DFT results

Task: estimate the r2SCAN result for a Zn atom (neighbours O at 1.93, 1.96, 2.00 and 2.09 Å; nearest metal In at 2.90 Å; 2.22 Å from the defect) at an O vacancy (charge +2; the missing O was bonded to 2 In and 2 Zn; nearest metals Zn at 2.2 Å, Zn at 2.7 Å, In at 2.9 Å, Ga at 3.1 Å and Ga at 3.1 Å) in amorphous InGaZnO_x (In/Ga/Zn molar ratio 3/1/1) (remark: such values missed their lab check; a learned potential made the glass).
Answer: nuclear quadrupole coupling constant C_Q of ⁶⁷Zn 51.6 MHz and electric field gradient asymmetry parameter 0.26

Task: estimate the RPBE on rescaled r2SCAN geometries result for a freestanding 0.81-nm-diameter nanowire oriented along the [100] direction of tetragonal NbAs (I4₁md, tetragonal) (longitudinal transport at 300 K, one 10-atom Nb₅As₅ unit per period) (remark: not checked against measurements; very sensitive to the Fermi level).
Answer: ballistic conductance 2.33 G₀, ballistic Landauer conductance per cross-sectional area G/A 0.348 ×10¹⁵ S/m², specific ballistic conductance (G/A) divided by its bulk value 6.50 and conductivity ratio σ/σ_bulk assuming equal, constant relaxation times 6.85

Task: estimate the r2SCAN+rVV10//rev-vdW-DF2 result for the reaction 1/2 [IrCl3]2(g) + 3/2 SiH4(g) → Ir(s) + 3/2 SiCl2(g) + 3 H2(g) (remark: this method missed its lab check, putting depositions too far uphill).
Answer: electronic energy change of the reaction, ΔE -1.89 eV, ΔrG at 200 °C, pi = 1 bar for every gas -3.60 eV, ΔrG at 300 °C, pi = 1 bar for every gas -3.92 eV and ΔrG at 400 °C, pi = 1 bar for every gas -4.24 eV

Task: estimate the r2SCAN result for the (11-23) twin boundary in WC-type TaN (remark: not checked against measurements).
Answer: ideal work of separation 3.90 J/m^2

Task: estimate the ωB97M-V//r2SCAN+rVV10 result for the reaction C2H5* + H2 → C2H6 + H* at a full inhibitor layer of iodoethane (bound by EtI + H* → C2H5* + HI; 4.5 per nm²) on amorphous Al2O3 with 7.2 OH per nm² (1.11 nm² cell) (remark: r2SCAN+rVV10 missed its lab check on layers' densities and losses; one patch of a glass that a learned potential made; the slab has a lower form).
Answer: energy barrier with respect to the adsorbed state 3.89 eV, ΔETS (vs. separated reactants) 3.73 eV and energy of the separated products relative to the separated reactants -1.12 eV

Task: estimate the optB88-vdW//rev-vdW-DF2 result for the reaction Al(C2H5)3F* → Al(C2H5)3* + F* on Al-terminated γ-TiAl(110) (remark: the same calculation in rev-vdW-DF2 missed its lab check; the surface itself rearranges; DFT didn't follow the whole path).
Answer: reaction barrier measured from the adsorbed reactant 0.92 eV

Task: estimate the r2SCAN result for Ti on Al's site next to interstitial H in wurtzite AlN (P63mc) (charge 0, Cs symmetry, local vibrational mode: the 3rd highest of 3).
Answer: harmonic wavenumber 1260 cm⁻¹ and wavenumber ν̃ in the harmonic approximation for ²H on the defect's H site 928 cm⁻¹

Q: What does ωB97X-D3(BJ) give for the gas-phase insertion Al(CH3CH(CH3)O)(CH3)2 + SiCl2 → Al(CH3CH(CH3)O)(SiCl2CH3)(CH3)?
A: The length of the reacting Al–C bond in the first reactant is 1.95 Å, the first-reactant Mayer bond order for the Al–C bond that undergoes reaction is 1.08 and the Hirshfeld atomic charge on aluminum in reactant 1 is 0.61 e.